Computed values

an O vacancy with added Cl near the interface of amorphous HfO2 on amorphous SiO2, 2.7 Å into the amorphous HfO2 from interface 1 / HISS (remark: one site in one model; a metastable level in HSE06; the glass itself may hold the carrier; the same calculation in HSE06 missed its lab check) / transition level above valence band of amorphous HfO2 (+2/+1) 0.94 eV / transition level above valence band of amorphous HfO2 (-1/-2) 5.86 eV / transition level above valence band of amorphous HfO2 (-2/-3) 5.82 eV
O vacancy with added H near the amorphous HfO2/amorphous Al2O3 interface, 1.9 Å from interface 1 on the amorphous HfO2 side / HSE06 (remark: one site in one model; this method missed its lab check) / transition level above valence band of amorphous HfO2 (+1/-1) 4.30 eV